isolated neutral Mg–Hg atom pair, lowest-energy electronic solution found, classical scattering integral over the repulsive part of the pair potential, energy as E_CM by scalar-relativistic PBE0 (remark: not checked against measurements) => momentum-transfer cross section (at 100 eV) 4.05 Å², momentum-transfer cross section (at 300 eV) 2.44 Å², momentum-transfer cross section (at 1000 eV) 1.25 Å², momentum-transfer cross section (at 3000 eV) 0.623 Å²
polar orthorhombic (Pca21) ZrO2 with Gd on 12.5% of the cation sites, Ti on 6.25% of the cation sites and compensating vacancies on 3.12% of the O sites, stress-free, one quasi-random Zr26Gd4Ti2O62 cell by DFT-LDA (remark: not checked against measurements; the polar phase is strongly distorted) => Hill bulk modulus 212 GPa, Hill shear modulus 87 GPa
amorphous In-Ga-Zn oxide (In:Ga:Zn = 4:2:3), nearest metal to an H on metal at an O vacancy holding two H (charge +2) by LAK on r²SCAN geometries (remark: such values missed their lab check, which had only other elements; a learned potential made the glass) => size of the quadrupole coupling C_Q of ¹¹⁵In (mean over 4 sites where that is In) 263 MHz, size of the quadrupole coupling C_Q of ¹¹⁵In (lowest of 4 sites where that is In) 191 MHz, size of the quadrupole coupling C_Q of ¹¹⁵In (highest of 4 sites where that is In) 343 MHz, scatter (1σ) of the size of the quadrupole coupling C_Q of ¹¹⁵In (over 4 sites where that is In) 71 MHz
gaseous Si(NHMe)(NMe2)3 by PBE0-D3(BJ) => shortest Si-N distance (centre to ligand) 1.715 Å, longest Si-N distance (centre to ligand) 1.718 Å, intrinsic atomic orbital charge on the central Si 1.50 e, Bader charge on the central Si 3.16 e
glassy InGaZnO4, O atom (bonded to 2 In and 2 Ga; 2.71 Å from the defect) at an O vacancy (charge 0; the missing O was bonded to 3 In and 1 Zn; nearest metals In at 1.5 Å, In at 2.0 Å, In at 2.4 Å, Zn at 2.5 Å and Zn at 3.1 Å) by HSE06 on r²SCAN geometries (remark: such values missed their lab check; a learned potential made the glass) => quadrupole coupling C_Q of ¹⁷O 2.19 MHz
gaseous RuCl2(CO), name: carbonyldichlororuthenium by CCSD(T)//ωB97X-D3(BJ) (remark: not checked against measurements; a ground state's spin is unsure) => adiabatic ionization energy 9.24 eV
FSG dielectric (SiOF) with [F] = 7 at.% (Si36F8O68), reaction Si-F + HCl → Si-Cl + HF of one molecule with one Si-F bond, single representative bond, r = 1.58 Å, attacked Si: r(Si-F) = 1.58 Å, r(Si-O) = 1.60/1.60/1.62 Å, leaving F: bound to 1 Si by rev-vdW-DF2 on r²SCAN+rVV10 geometries (remark: not checked against measurements; the glass is a bond-switching model) => energy of the molecule beside the bond before it reacts (relative to the free gas and the empty glass) -0.41 eV
gas-phase GaH2⁺ production via e⁻ + GaH2(NiPr2) → GaH2⁺ + NiPr2 + 2e⁻ by r²SCAN-D4//ωB97X-D3(BJ) (remark: not checked against measurements) => thermochemical threshold energy at 0 K 10.31 eV
NH2⁻ + AlH(NH2) fragmentation channel in DEA to gaseous AlH(NH2)2 by ωB97M-V//ωB97X-D3(BJ) (remark: not checked against measurements) => thermochemical threshold energy at 0 K 4.02 eV
ZrCl4/Si(111):H, with each top-layer Si bonded to a single H, molecularly adsorbed at 0.87 per nm² by r²SCAN+rVV10 => net Bader charge on the adsorbate -0.03 e, vacuum level shift on adsorption 0.31 eV
reaction cyclo[CH2CH2CHCHCH]* → CpH* + H* on Al-terminated γ-TiAl(110) by harmonic transition-state theory on RPBE//rev-vdW-DF2 => log10 of the forward rate constant in s⁻¹ (200 °C) 3.1, log10 of the forward rate constant in s⁻¹ (300 °C) 4.8, log10 of the forward rate constant in s⁻¹ (400 °C) 6.0, log10 of the backward rate constant in s⁻¹ (300 °C, per site at unit coverages) 5.1
silanol-terminated α-quartz SiO2(0001) slab (geminal SiOH: 9.7 nm⁻²), Mo atom (bonded to O and 4 Cl, and to O of the surface) of intact adsorbed MoOCl4, at a coverage of 0.70/nm² by HSE06 ΔSCF on r²SCAN+rVV10 geometries (remark: its lab check passed, but had no case like this; its calibration, in a metal, may not carry over; less sure, as electrons probably drifted into a level that the hole pulls down; functionals disagree widely; less sure for a transition metal in a compound) => core-level Mo 3d5/2 binding energy (from the vacuum level of the adsorbate-free surface, calibrated to one measured line) 240.00 eV
PtF5 (platinum pentafluoride) in P21/c by r²SCAN+rVV10//rev-vdW-DF2 (remark: open d shells are described poorly without a U; only collinear orders in a small cell were searched) => net magnetic moment per formula unit 1 μB, largest atomic moment 0.45 μB
HfZrO4 (HZO) in Cmmm, Ti_Hf defect, dopant-favourable growth limit, (Δμ_Ti, Δμ_Hf) = (-7.8, -9.21) eV with respect to the elements by r²SCAN with HSE06 band edges (remark: the host itself is unstable; the chemical potentials are unsure; the defect may not keep this charge in a larger cell; not checked against measurements) => formation energy with Fermi level at valence band top (charge -4) 19.88 eV
gaseous PbOCl, name: chlorooxolead by ωB97M-V//ωB97X-D3(BJ) (remark: not checked against measurements; unsure, as CCSD(T) disagrees) => vertical electron affinity 2.48 eV
β-Si3N4(0001) with NH2 and NH coverages of 6.0 and 6.0 nm⁻², band of the C-H stretch of CH3 bonded to N (the higher in wavenumber of 2 such; 2 modes per cell) at the reacting site after the step N-H* + SiMe3(NMe2) → N-SiMe2(NMe2)* + CH4, supercell cross-section 1.5 nm² by rev-vdW-DF2 (remark: not checked against measurements; the product may have lower forms) => infrared intensity (per cell, field normal to the surface) 2.8 km/mol
isolated Co atom on free-standing monolayer h-BN with a four-atom hole (one N and its 3 neighbours) passivated by one H on each of its 6 rim atoms by r²SCAN+rVV10 (remark: not checked against measurements) => barrier to pass through the sheet from where it lands 0.74 eV
bare (110)-oriented molybdenum surface, ordered monolayer of the carboxylic acid C7H6O2 (R-COOH → RCOO* + ½ H2, R = phenyl), surface density 4.09 molecules per nm², 2 in each cell by BEEF-vdW on rev-vdW-DF2 geometries (remark: this kind of calculation missed its lab check; such changes were mostly too negative; a carboxylate has bent over, and binds through its carbon too) => change in work function on coating -0.75 eV
amorphous In-Ga-Zn-O (In:Ga:Zn = 10:1:1), O atom (bonded to 4 In; 3.22 Å from the defect) at an O vacancy holding one H (charge +1; as H on metal; the missing O was bonded to 3 In; nearest metals In at 1.9 Å, In at 2.2 Å, In at 2.8 Å, In at 3.3 Å and In at 3.6 Å) by r2SCAN meta-GGA (remark: not checked against measurements; a learned potential made the glass; without the cell's charged background, about 0.2 eV higher per unit of positive charge; with the core hole its sign may differ) => initial-state O 1s binding-energy shift (relative to its element's mean in the defect-free film) -0.24 eV, initial-state O 1s binding-energy shift (relative to the same atom without the defect) 0.09 eV
amorphous In-Ga-Zn oxide (In:Ga:Zn = 2:1:2), O atom (bonded to 2 In and 2 Zn; 2.70 Å from the defect) at interstitial H (charge -1; as H on metal; nearest metals Zn at 1.8 Å, In at 1.9 Å, Zn at 2.4 Å, In at 3.3 Å and Zn at 3.4 Å) by r2SCAN meta-GGA (remark: not checked against measurements; a learned potential made the glass; usually not the lowest form at this charge; without the cell's charged background, about 0.2 eV higher per unit of positive charge; with the core hole its sign may differ) => initial-state O 1s binding-energy shift (relative to its element's mean in the defect-free film) 0.30 eV, initial-state O 1s binding-energy shift (relative to the same atom without the defect) -0.29 eV
gas-phase dissociative electron attachment e⁻ + GaMe2(OEt) → GaMe(OEt)⁻ + CH3 by PBE0-D3(BJ)//ωB97X-D3(BJ) (remark: not checked against measurements) => thermochemical threshold energy at 0 K 1.71 eV
adsorbed CH3CH2CH3 on Co(0001) by detailed balance with unit sticking on optB88-vdW//rev-vdW-DF2 (remark: the same calculation in rev-vdW-DF2 missed its lab check on binding energies) => log10 of the desorption rate constant in s⁻¹ (200 °C) 10.9, log10 of the desorption rate constant in s⁻¹ (300 °C) 11.6, log10 of the desorption rate constant in s⁻¹ (400 °C) 12.0
Te-alloyed polar Pca2₁ Hf0.5Zr0.5O2 with Te on 12.5% of cation sites, zero external stress, single Hf14Zr14Te4O64 SQS cell, concerted ferroelectric switching via tetragonal geometry by r2SCAN meta-GGA (remark: not checked against measurements; the tetragonal structure is distorted) => switching barrier 72.7 meV per formula unit, energy of the reversed state relative to the start, with the dopants left in place 1.3 meV per formula unit, spontaneous polarization (half the charge switched along c) 42.1 μC/cm²
isolated neutral Mn–Te atom pair, pair energy minus the sum of the isolated-atom energies, lowest state found by scalar-relativistic CCSD(T) (remark: not checked against measurements) => interaction energy (0.7 Å apart) 641.3 eV, interaction energy (0.8 Å apart) 400.4 eV, interaction energy (0.9 Å apart) 259.4 eV, interaction energy (1 Å apart) 169.5 eV, interaction energy (1.1 Å apart) 109.8 eV, interaction energy (1.2 Å apart) 71.67 eV
CNH2 adsorbed on Si-terminated t-WSi2(112) by optB88-vdW//rev-vdW-DF2 (remark: the same calculation in rev-vdW-DF2 missed its lab check) => formation energy (against CH4(g), NH3(g) and H2(g)) 1.56 eV
orthorhombic germanium monoselenide, C_Se defect by r²SCAN+rVV10 => Bader charge of the C atom (defect charge 0) -1.31 e, Bader charge of the C atom (defect charge -2) -1.52 e
displacement of H2O from [In(H2O)6]³⁺ by C2H3N3 to form [In(C2H3N3)(H2O)5]³⁺ in aqueous solution, ligand, in any protonation state: 1,2,3-triazole by r²SCAN-D4/SMD//B3LYP-D4 with no outer waters (remark: the same calculation in ωB97M-V/SMD missed its lab check; the method's mean absolute error on like measurements is 8.8 log units) => log10 of the binding constant at 25 °C 1.9
gaseous IrHCl2, name: dichlorohydridoiridium by binary-encounter-Bethe (BEB) theory on Hartree-Fock orbitals with an ωB97M-V threshold (remark: not checked against measurements; Hartree-Fock's electronic state may differ from DFT's) => total electron-impact ionization cross section at 10 eV 0.0108 Å², total electron-impact ionization cross section at 12 eV 0.176 Å², total electron-impact ionization cross section at 15 eV 1.27 Å², total electron-impact ionization cross section at 20 eV 3.97 Å², total electron-impact ionization cross section at 30 eV 7.66 Å², total electron-impact ionization cross section at 50 eV 10.7 Å²
Sc(N(CH3)2) adspecies on (111)-oriented Al3Sc ending in a mixed Al/Sc layer by rev-vdW-DF2 => C-N bond length within the adsorbate 1.46 Å
clean Si0.5Ge0.5(001)-(2×1) at the in-plane lattice constant of Si (−2.0% strain), reaction P (adatom) + Si (top layer) → P (top layer) + Si (adatom) (an adatom's exchange into the top layer), periodic surface cell, 2.36 nm² by RPBE//r²SCAN+rVV10 (remark: not checked against measurements; one random arrangement of the alloy) => activation barrier 0.95 eV, reverse barrier 0.95 eV, overall barrier (largest rise from any state to a later one) 0.95 eV
wurtzite AlN doped with 16.7% Sc on the cation sites, (0001) film, biaxial strain ε = -3%, one quasi-random cation arrangement in an Al40Sc8N48 cell by r²SCAN+rVV10 (remark: this method missed its lab check) => optical permittivity perpendicular to c 4.56, optical permittivity along c 4.79
*SiI2(CH3)2 → *SiI(CH3)2 + *I over Cu(111) by rev-vdW-DF2 (remark: this method missed its lab check) => activation barrier from the adsorbed reactant 0.44 eV, energy of the transition state relative to the gas-phase reactant -0.32 eV